Simulation summary

monoclinic Ga₄SSe₄Te [C2/m]; r2SCAN+rVV10; mass per unit volume 5.594 g/cm³; average nearest-neighbor distance ⟨dNN⟩ 2.508 angstrom; lattice constant a 18.92 angstrom; b 3.617 angstrom; c 6.644 angstrom; conventional unit cell angle β 99.89 °
tetragonal Cu₂MgTe₄Ti [I-42m]; r2SCAN; bulk elastic modulus 51 GPa